## amorphous phase of In-Ga-Zn-O with 2:3:1 cation stoichiometry, Zn atom (neighbours O at 1.85, 1.96 and 2.04 Å; H at 1.65 Å; nearest metal Zn at 2.68 Å; 1.65 Å from the defect) at an O vacancy holding one H (charge +1; as H on metal; the missing O was bonded to 1 In, 1 Ga and 2 Zn; nearest metals Zn at 1.9 Å, Zn at 2.0 Å, Ga at 2.1 Å, In at 2.4 Å and In at 3.3 Å)
HSE06 on r2SCAN geometries results
remark: such values missed their lab check; a learned potential made the glass
C_Q (e²qQ/h) of ⁶⁷Zn: -24.8 MHz
quadrupolar asymmetry: 0.66

## amorphous phase of In-Ga-Zn-O with 1:3:6 cation stoichiometry, Zn atom (bonded to 4 O; 3.39 Å from the defect) at an O vacancy holding one H (charge +1; as H on metal; the missing O was bonded to 1 In, 1 Ga and 2 Zn; nearest metals Zn at 1.9 Å, Zn at 2.0 Å, Ga at 2.4 Å, In at 2.4 Å and Zn at 2.9 Å)
LAK on r2SCAN geometries results
remark: such values missed their lab check; a learned potential made the glass; the sign means little, as η is near 1
C_Q (e²qQ/h) of ⁶⁷Zn: 12.2 MHz

## a-Ga-Zn-O (cation ratio Ga:Zn = 1:1), Zn atom (bonded to 5 O at 1.98 to 2.25 Å), no defects, quench #4
LAK on r2SCAN geometries results
remark: such values missed their lab check; a learned potential made the glass
C_Q (e²qQ/h) of ⁶⁷Zn: 14.1 MHz

## amorphous phase of In-Ga-Zn-O with 2:1:3 cation stoichiometry, Zn atom (bonded to 4 O at 1.85 to 2.08 Å), no defects, quench #5
LAK on r2SCAN geometries results
remark: such values missed their lab check; a learned potential made the glass
C_Q (e²qQ/h) of ⁶⁷Zn: -29.8 MHz

## a-In-Zn-O (cation ratio In:Zn = 2:1), Zn atom (bonded to 5 O; 3.85 Å from the defect) at interstitial H (charge +1; as a hydroxyl; nearest metals Zn at 2.4 Å, In at 2.6 Å, In at 2.8 Å, In at 2.8 Å and In at 3.4 Å)
LAK on r2SCAN geometries results
remark: such values missed their lab check; a learned potential made the glass; includes a lasting rearrangement of the glass
C_Q (e²qQ/h) of ⁶⁷Zn: -15.8 MHz

## a-In-Zn-O (cation ratio In:Zn = 1:2), Zn atom (bonded to 4 O at 1.89 to 2.08 Å), no defects, quench #7
r2SCAN with semicore states results
remark: such values missed their lab check; a learned potential made the glass
C_Q (e²qQ/h) of ⁶⁷Zn: -26.1 MHz

## amorphous phase of In-Ga-Zn-O with 1:2:1 cation stoichiometry, Zn atom (bonded to 5 O at 1.93 to 2.15 Å), no defects, quench #6
LAK on r2SCAN geometries results
remark: such values missed their lab check; a learned potential made the glass
C_Q (e²qQ/h) of ⁶⁷Zn: 24.3 MHz

## amorphous In-Ga-Zn oxide (In:Ga:Zn = 1:1:2), Zn atom (bonded to 3 O; to 4 O without the defect; 1.60 Å from the defect) at an O vacancy (charge 0; the missing O was bonded to 1 Ga and 2 Zn; nearest metals Zn at 1.6 Å, Ga at 1.6 Å, Zn at 2.1 Å, Zn at 3.3 Å and Ga at 3.3 Å)
LAK on r2SCAN geometries results
remark: such values missed their lab check; a learned potential made the glass; includes a lasting rearrangement of the glass; the sign means little, as η is near 1
C_Q (e²qQ/h) of ⁶⁷Zn: 11.6 MHz

## a-Ga-Zn-O (cation ratio Ga:Zn = 1:2), Zn atom (bonded to 4 O; 2.87 Å from the defect) at interstitial H (charge +1; as a hydroxyl; nearest metals Ga at 2.2 Å, Ga at 2.4 Å, Zn at 2.5 Å, Zn at 2.7 Å and Zn at 2.9 Å)
LAK on r2SCAN geometries results
remark: such values missed their lab check; a learned potential made the glass
C_Q (e²qQ/h) of ⁶⁷Zn: -24.5 MHz

## a-In-Zn-O (cation ratio In:Zn = 1:5), Zn atom (neighbours O at 1.98, 1.99 and 2.01 Å; H at 1.66 Å; nearest metal Zn at 2.69 Å; 1.66 Å from the defect) at an O vacancy holding two H (charge +2; as one H on metal and a hydroxyl; the missing O was bonded to 4 Zn; nearest metals Zn at 1.9 Å, Zn at 2.0 Å, Zn at 2.2 Å, Zn at 2.4 Å and Zn at 2.7 Å)
HSE06 on r2SCAN geometries results
remark: such values missed their lab check; a learned potential made the glass
C_Q (e²qQ/h) of ⁶⁷Zn: 11.2 MHz
quadrupolar asymmetry: 0.57

## a-Ga-Zn-O (cation ratio Ga:Zn = 1:5), Zn atom (neighbours O at 1.97, 1.99 and 2.03 Å; H at 1.56 Å; nearest metal Zn at 2.90 Å; 1.56 Å from the defect) at interstitial H (charge -1; as H on metal; nearest metals Zn at 1.6 Å, Ga at 2.6 Å, Zn at 2.7 Å, Zn at 3.0 Å and Ga at 3.0 Å)
r2SCAN meta-GGA results
remark: such values missed their lab check; a learned potential made the glass; usually not the lowest form at this charge; includes a lasting rearrangement of the glass
C_Q (e²qQ/h) of ⁶⁷Zn: 27.7 MHz
quadrupolar asymmetry: 0.84

## a-In-Zn-O (cation ratio In:Zn = 1:1), Zn atom (bonded to 4 O at 1.92 to 2.06 Å), no defects, quench #6
r2SCAN with semicore states results
remark: such values missed their lab check; a learned potential made the glass
C_Q (e²qQ/h) of ⁶⁷Zn: 21.8 MHz